Q: What does PET-MAD-S 1.6 (machine-learned potential) give for a 2D form of ordered PbSnSe1.5S0.5 (remark: doubtful: the cell and its end members may not have kept one structure)?
A: The alloy formation energy referenced to the corresponding PbSnS2 and PbSnSe2 sheets is 15.18 meV/atom.

Task: estimate the DFT-PBEsol result for a 2D form of ordered PbSnSe0.5S1.5 (remark: doubtful: the cell and its end members may not have kept one structure).
Answer: alloy formation energy referenced to the corresponding PbSnS2 and PbSnSe2 sheets 16.24 meV/atom